We ran r2SCAN on Ti at the Σ13 (431)[-111] STGB in bcc Mo (one solute atom per 1.01 nm²) (remark: this method missed its lab check) and found that its segregation energy at the preferred site with respect to the substitutional position in bulk Mo (negative = exothermic) is -0.04 eV.